According to r2SCAN+rVV10, trihydrido(trimethylamine)aluminium adsorbed on a full inhibitor layer of aniline (bound by aniline → C6H6N* + ½ H2; 1.9 per nm²) on Ru (0001), bare (A = 1.57 nm² per cell) has a closest Al···Ru contact, Al of the molecule to Ru of the surface of 2.40 angstrom, an Al height of the precursor above the pristine layer's top heavy atom of -0.3 angstrom and a total Bader charge of the adsorbed molecule of 0.71 e.